First-principles data

We ran PBE0-D3(BJ)//ωB97X-D3(BJ) on gaseous CH2FCF2 (name: 1,1,2-trifluoroethyl radical) (remark: not checked against measurements) and found that its first vertical ionization energy is 9.90 eV, its vertical electron affinity (VEA) is 0.16 eV, its adiabatic electron affinity (AEA) with the anion as a loose complex of fragments is 2.01 eV and its anion vertical detachment energy (anion consists of loosely bound fragments) is 4.20 eV. When ZnO:Mg (66.7 cat%), layered hexagonal structure with the layers fixed flat (clamped to the wurtzite phase's (0001) plane at -1% biaxial strain, one quasi-random Mg32Zn16O48 cell) is calculated with DFT (LDA) (remark: not checked against measurements), the lattice parameter a is 3.196 Å and the lattice constant c is 4.494 Å. When K at an interstitial site in orthorhombic disilicon dinitride oxide (Si₂ON₂) (space group Cmc2₁, #36) (with the pure elements as reservoirs) is calculated with r²SCAN with HSE06 band edges (remark: a lower state may be missing; not checked against measurements), the defect formation energy with E_F halfway between the VBM and CBM is 0.13 eV and the defect charge state q (E_F at midgap) is 1 e. We ran r²SCAN+rVV10 on rescaled rev-vdW-DF2 geometries on the Al-terminated NiAl(100) surface with one Al atom at 5.7 Å depth replaced by I (remark: the same calculation in rev-vdW-DF2 missed its lab check on pure metals; the clean slab may be magnetic) and found that its substitution energy of I for Al (I referenced to gas-phase HI minus ½ H₂, Al to solid Al) is 5.28 eV. We ran optB88-vdW//rev-vdW-DF2 on the reaction Sc(Me-amd)Cp2(g) + 3 Al(CH3)3(g) → Al3Sc(s) + 21/5 CpH(g) + 2 HCN(g) + 47/5 H2(g) (Me-amd: N,N'-dimethylacetamidinate) (remark: this method missed its lab check, putting depositions too far uphill) and found that its reaction energy from total electronic energies is 11.71 eV, its Δ_rG at 200 °C, p_i = 1 bar for every gas is 3.90 eV, its Δ_rG at 300 °C, p_i = 1 bar for every gas is 2.64 eV and its Δ_rG at 400 °C, p_i = 1 bar for every gas is 1.38 eV. We ran LDA on r²SCAN+rVV10 geometries on a shorted MIM structure with rhodium-terminated RhAl(001) plates and a (001)-oriented P4mm BaTiO₃ insulator (17 cation planes thick, ending in BaO, CsCl-type RhAl strained to fit the film, abrupt single-domain model) (remark: not checked against measurements; the electrode is strained by up to 5.7%; a band edge may be pinned at the Fermi level) and found that its E_z in the film (+z along the out-of-plane polarization) is 0.2 MV/cm. When Co incorporated on the Hf sublattice in monoclinic hafnia (space group P2₁/c, #14) is calculated with hybrid DFT (HSE06) (remark: this method missed its lab check), the most positive stable charge is 1 e and the lowest thermodynamically stable charge state is -2 e. We ran RPBE//r²SCAN+rVV10 on the etch step *ReO3 + *F → ReO3F(g) (the Re is an adatom, and takes F from the terrace) on Re(0001) with a terrace F coverage of 8.6 nm⁻² (1.05 nm² cell) (remark: not checked against measurements) and found that its E(adsorbed product, lowest form found) − E(reactant state) is -0.16 eV. We ran r²SCAN-D4//ωB97X-D3(BJ) on the gas-phase dissociative ionization e⁻ + Sn(hmds)2 → Sn(hmds) + hmds⁺ (rearranged) + 2 e⁻ (hmds: bis(trimethylsilyl)amido) (remark: not checked against measurements) and found that its thermodynamic threshold (T = 0 K) is 8.91 eV. We ran transition-state theory on rev-vdW-DF2//r²SCAN+rVV10 on the reaction MoF6 → MoF5* + F* at a full inhibitor layer of butylphosphonic acid (bound by BuPO3H2 + OH* → PC4H10O3* + H2O; 3.4 per nm²), less one molecule per cell, on non-crystalline SiO₂ with 4.1 surface OH groups per square nanometer (1.45 nm² cell, gas at 10 Pa) (remark: not checked against measurements; an unconfirmed saddle; one patch of a glass that a learned potential made; the product can fall back, so it assumes a further step that takes 1 s; the slab has a lower form; with estimated vibrations) and found that its log10 of the site-normalized net reaction rate in s⁻¹ at 250 °C, with competing channels neglected is -15.1, its log10 of the site-normalized net reaction rate in s⁻¹ at 400 °C, with competing channels neglected is -14.9 and its log10 of the site-normalized net reaction rate in s⁻¹ at 550 °C, with competing channels neglected is -14.7. When a shorted SrRuO₃(001)/BaTiO₃(001)/SrRuO₃(001) MFM stack (tetragonal P4mm ferroelectric, RuO₂ electrode termination) (17 cation planes thick, ending in BaO, cubic perovskite SrRuO3 strained to fit the film, abrupt single-domain model, with Sr in place of all the outermost cations at its top interface, polarized away from the top interface) is calculated with TASK on r²SCAN+rVV10 geometries (remark: the same calculation in HSE06 missed its lab check; sensitive to spin), the electron injection barrier at the electrode from which the polarization points away is 1.36 eV, the electron injection barrier at the electrode to which the polarization points is 0.47 eV, the φ_Bp at the interface where P points from the electrode into the film is 1.24 eV and the hole injection barrier at the electrode to which the polarization points is 2.13 eV. When atomic Cl adsorbed on Ni/Si-terminated NiSi(111) precovered with 3.5 Cl per nm² (1.16 nm² cell) is calculated with rev-vdW-DF2 (remark: this method missed its lab check on clean surfaces), the adsorption energy E_ads (negative = bound) is -3.32 eV and the adsorption energy penalty vs. the clean surface (positive = weaker binding) is 0.51 eV. When the reaction Ru(EtCp)2 → C14H17Ru* + H* (by C-H scission, on the surface's metal atoms; Ru(EtCp)2 = bis(ethylcyclopentadienyl)ruthenium) on Ru(0001)-(2×2)-O (0.25 ML, hcp sites) (1.01 nm² cell) is calculated with RPBE//r²SCAN+rVV10 (remark: r2SCAN+rVV10 missed its lab check on barriers), the transition-state energy relative to the separated reactants is 1.12 eV. When an O vacancy near the interface between amorphous HfO₂ and monolayer WS₂, HfO₂ on top (6.1 Å into the amorphous HfO2 from interface 1, at a site bonded to 3 Hf) is calculated with r²SCAN+rVV10 (remark: one site in one model; one charge is only metastable; includes a wider rearrangement of the stack; not converged with the cell's size; a lower structure may be missing; the same calculation in HSE06 missed its lab check), the trap level E_t(+2/+1) measured from E_V of the WS₂ monolayer is 2.31 eV and the trap level E_t(+2/0) measured from E_V of the WS₂ monolayer is 2.37 eV. When the reaction N-H* + HfCp2Me2 → N-Hf(C5H5)2Me* + CH4 (HfCp2Me2 = bis(cyclopentadienyl)dimethylhafnium) at a full inhibitor layer of acetylacetone (enol) (bound by Hacac + NH2* → C5H7O2* + NH3; 3.4 per nm²) on amorphous Si₃N₄, surface groups: 4.3 NH₂/nm² + 4.3 NH/nm² (1.16 nm² cell) is calculated with ωB97M-V//r²SCAN+rVV10 (remark: not checked against measurements; from a constrained structure, not a true saddle; its edge-sharing tetrahedra may be unusually reactive; one patch of a glass that a learned potential made; the slab has a lower form), the transition-state energy relative to the separated reactants is 7.31 eV, the activation barrier relative to the adsorbed state is 8.16 eV and the ΔE_TS, inhibited minus uninhibited surface, each at its best site is 7.18 eV. We ran r²SCAN-D4/SMD//B3LYP-D4 on the aqueous cleavage of the Ge-Si bond of Ge(OSiH3)3-SiH3 (a cluster model of SiGe under its native oxide) by HF (3 further explicit waters, etchant at 1 mol/L, direct path with no adduct) (remark: this method missed its lab check; the change with temperature is unreliable; ωB97M-V's barriers for Ge and SiGe are far above those from measured etch rates) and found that its decadic logarithm of the Eyring–Polanyi rate per bond in s⁻¹ at 80 °C with etchant at 1 mol dm⁻³ is -13.4. When an O atom (bonded to 1 In and 2 Ga; 2.70 Å from the defect) at an O vacancy holding one H (charge -1; as H on metal; the missing O was bonded to 3 Ga; nearest metals Ga at 1.9 Å, Ga at 2.0 Å, Ga at 2.6 Å, Ga at 3.2 Å and Ga at 3.4 Å) in amorphous In-Ga oxide (In:Ga = 1:5) is calculated with DFT (r2SCAN) (remark: not checked against measurements; a learned potential made the glass; metals trap two of the electrons, and in HSE06 such forms are almost never as stable as charge +1; without the cell's charged background, about 0.2 eV higher per unit of positive charge; with the core hole its sign may differ), the O 1s binding energy shift without final-state effects, relative to the O average in the defect-free film is -0.81 eV and the initial-state contribution to the O 1s binding energy shift, referenced to the same atom with no defect present is 0.06 eV. When a free-standing (-111) film of 5 cation layers cut from monoclinic (P21/c) Hf0.5Zr0.5O2 (Hf and Zr in alternate planes, in-plane lattice relaxed, with areas as cut, bare) is calculated with r²SCAN+rVV10 (remark: not checked against measurements; the k-mesh can miss a band edge), the electron affinity (EA) based on the bulk conduction band edge, averaged over the top and bottom surfaces is 2.94 eV. When gaseous Zn2(C10H14NO)2(Et)2 (C10H14NO has SMILES Cc1cccc(CC(C)(C)[O-])n1) (from the crystal with space group P1, 1 formula unit per primitive cell) is calculated with rev-vdW-DF2, the total dipole moment is 2.58 D, the average Zn–N bond length is 2.186 Å, the average Zn–O bond length is 2.035 Å and the average Zn–C bond length is 1.981 Å. We ran r²SCAN+rVV10 on a surface O atom (bonded to H and 2 Zr; level with the surface's top heavy atom; one of 3 alike) of hydroxylated monoclinic ZrO2(-111), with 4.5 bridging OH per nm² and found that its O-H bond distance is 0.96 Å, its minimum O–Zr bond length is 2.19 Å and its d_max(O–Zr) is 2.36 Å. When a Zn atom (bonded to 3 O; 2.64 Å from the defect) at interstitial H (charge -1; as a hydroxyl; nearest metals Zn at 2.3 Å, Zn at 2.6 Å, Zn at 2.6 Å, In at 2.7 Å and Ga at 3.0 Å) in amorphous oxide with a metal composition of In:Ga:Zn = 5:1:3 is calculated with LAK on r²SCAN geometries (remark: such values missed their lab check; a learned potential made the glass; it may ionize in a larger cell; metals trap two of the electrons, and in HSE06 such forms are almost never as stable as charge +1), the ⁶⁷Zn quadrupole coupling constant (C_Q) is -13.8 MHz. When Si-doped polar orthorhombic HfO₂ (Pca2₁) with Si on 6.25% of cation sites (clamped to the polar phase's (001) plane at +1% biaxial strain, in its own lowest orientation, one quasi-random Hf30Si2O64 cell) is calculated with r²SCAN+rVV10 (remark: not checked against measurements; the polar phase is strongly distorted), the relative energy with respect to the ferroelectric Pca2_1 film is -4.0 meV per formula unit. When low-density a-InGaZnO₄ containing one V_O, ρ = 4.75 g cm⁻³ (168-atom sample no. 6, Fermi level at the conduction band minimum, against ½O2) is calculated with HSE06 (relaxed in HSE06) (remark: a learned potential made the glass; not checked against measurements), the E_form,min + E_mig (long-range), charge +2 is 4.61 eV. We ran ωB97M-V//ωB97X-D3(BJ) on gaseous Ru(allyl)Br(CO)2 (name: (allyl)bromodicarbonylruthenium) and found that its ΔE_relax (cation, neutral geometry → cation geometry) is -0.35 eV and its energy of the optimised anion relative to the vertically formed anion is -0.56 eV.